Calculated properties

PBEsol predicts that V7Mn5C4 [P4/mmm] has a modulus of rigidity of 153 GPa and a Young's modulus E of 386 GPa. r2SCAN gives Cs2CaTe2 [Ibam] a modulus of rigidity of 4 GPa and a Young's modulus E of 12 GPa. r2SCAN gives VMn2 [P-3m1] a modulus of rigidity of 77 GPa and a Young's modulus E of 181 GPa. r2SCAN+rVV10 predicts that MgRu2O6 [Pbcn] has a modulus of rigidity of 89 GPa and a Young's modulus E of 227 GPa.